First-principles data

According to PBE0@PBE, CdTe has a theoretical energy gap of 2.01 eV. In the lab, CdTe (F-43m) shows a band gap of 1.43 eV (zincblende, 298 K).
According to r2SCAN+D3(BJ)-ATM, a neutral silicon vacancy in LiNbO3-type MgSiO3 (40-atom simulation cell, with respect to the elemental phases) has a formation enthalpy of 14.18 eV.
At the PBE level, a neutral gallium vacancy (site 1 of 2) in Ga2AlAs3 in Cm (biaxial ε∥ = -1.6% in (10-10) ({211} in cubic indices), 24 atoms/cell, μi from the pure elements) (remark: doubtful) shows a formation enthalpy of 3.04 eV.
At the PBE level, the (11-20) surface of ScNbC2 in R-3m (4.8 Å film) shows a work function Φ of 3.79 eV.
According to PBE, the (11-20) surface of IrNi3 in R-3m (7.8 Å thick) has a net spin moment of 0.60 μ_B/atom.
According to r²SCAN, the (1 1 0) surface of LuNaSSe in I41md (11.9 Å thick) has a surface formation energy of 0.74 J/m².
According to PET-MAD-S 1.6+D3(BJ) (machine-learned potential), Sc4In3AlN8 in Cm has a G_Hill of 138.5 GPa, an E_VRH of 340.3 GPa, a Voigt-Reuss-Hill Poisson ratio ν_VRH of 0.228, an isotropic aggregate VP of 8.019 km/s, a polycrystalline shear wave velocity of 4.758 km/s and a θD from the mean sound velocity of 700.0 K.
According to LDA, an antimony substitutional on selenium in MoSSe in P-6m2 (+2% biaxial strain in the (0001) plane, 1/8 doping) (remark: doubtful: the moment doesn't fit the electron count, so bands are partly filled on this k-mesh) has a total spin moment per cell of 0.686 Bohr magnetons and a maximum spin magnetic moment on a single atom of 0.073 Bohr magnetons.
According to PBEsol, the (0 0 1) surface of anatase HfO2 in I41/amd (5.2 Å thick) has an avg. NN distance rNN of 2.049 angstrom, a slab thickness d between the centres of the outermost atoms of 3.633 angstrom and a closest atom–atom distance of 2.040 angstrom.
According to vdW-DF, Ta3MoO6 in R3 (remark: doubtful: it includes the strain energy of another functional's geometry) has an E_f of -2.16 eV atom⁻¹.
According to PBE, Al2NP in R-3m has a cell parameter a of 3.176 angstrom, a c of 16.63 angstrom, a theoretical density of 3.392 g/cm³, an avg. NN distance rNN of 2.239 angstrom and a closest atom–atom distance of 2.172 angstrom.
According to PBE, Ba2HfZrO6 in Fm-3m has a cell parameter a of 8.421 angstrom.
At the PBEsol level, the (001) surface of MoSi2-type AlAu2 in I4/mmm (4.4 Å film) shows a surface formation energy of 1.29 J/m².
At the PBE level, Ir shows a bulk elastic modulus of 351 GPa. When it is measured, the bulk modulus is 362 GPa.
At the LAK level, the (0 1 0) surface of Pb4SnSe5 in R-3m (6.4 Å thick) (remark: doubtful: it includes the strain energy of another functional's geometry) shows a surface formation energy of 0.47 J/m².
According to PBEsol+D3, Mg3ZnS4 in Cmmm has a me* of 0.27 mₑ.